{"compound": "Ga2SeS", "space_group": "P-6m2", "method": "PBE+D3(BJ)", "calculated band-gap energy [eV]": 1.04}